DFT results

According to OFR2, V2MoN3 [R32, rhombohedral] has a formation enthalpy of -1.2 eV atom⁻¹.